Calculated properties

According to RPBE, B at the Σ9 symmetric tilt GB in fcc Ir with boundary plane (221) and tilt axis [1-10] (with 1.13 solute atoms per square nanometre) (remark: the same calculation in r2SCAN missed its lab check) has a segregation energy from its most stable site in bulk Ir (negative if bound) (most stable site) of -1.55 eV.